Simulation summary

MnP-type NiSi in Pnma, +3% biaxial strain in the (001) plane
functional: HSE12s
remark: doubtful: it relaxed to a cell whose proportions differ from the given one's by over 8%
average DOS within approximately ±0.2 eV of the Fermi level: 0.201 states/eV per atom
energy difference ΔE with respect to the unstrained lattice: 20.39 meV atom⁻¹
mean in-plane stress (negative in compression): 8.901 GPa

Ag5 Pd1 in No. 65
functional: MS-B86bl
average DOS within approximately ±0.2 eV of the Fermi level: 0.266 states/eV per atom

Rh1 Ta1 in No. 123, using the TaPt cell parameters
functional: MS2
average DOS within approximately ±0.2 eV of the Fermi level: 0.825 states/eV per atom
average electron speed at the Fermi level: 6.288 10⁵ m/s

Ru2 Sc1 Zr1 in No. 123
functional: r²SCAN
average DOS within approximately ±0.2 eV of the Fermi level: 0.359 states/eV per atom
average electron speed at the Fermi level: 7.257 10⁵ m/s
direction-averaged ω_p: 5.838 eV
ab-plane unscreened plasma frequency: 5.998 eV
Drude plasma energy ħω_p along the c axis: 5.502 eV
directionally averaged resistivity–mean free path product: 11.88 10⁻¹⁶ Ω m²

F6 In1 Sr1 in No. 225, using the CaInF6 cell parameters
functional: LDA
average DOS within approximately ±0.2 eV of the Fermi level: 1.489 states/eV per atom

Pd4SnBi in F-43m
functional: r2SCAN+SOC
average DOS within approximately ±0.2 eV of the Fermi level: 0.905 states/eV per atom

Ag2Rh5 in I4/mmm, +2% uniaxial strain along [001]
functional: r²SCAN
average DOS within approximately ±0.2 eV of the Fermi level: 1.118 states/eV per atom
energy difference ΔE with respect to the unstrained lattice: 3.183 meV atom⁻¹
longitudinal stress in uniaxial tension (+) or compression (−): 3.446 GPa

Fe2 Mn1 Rh1 in No. 139
functional: vdW-DF-cx+SOC
average DOS within approximately ±0.2 eV of the Fermi level: 1.556 states/eV per atom
maximum local spin moment: 0.985 μ_B
maximum magnitude of the site-projected orbital moment: 0.036 μ_B